trigonal CNTi2 (space group P-3m1, no. 164), (10-10) face, film 10.4 angstroms in thickness by AM05 => density of states within about 0.2 eV of the Fermi energy 0.597 states/eV per atom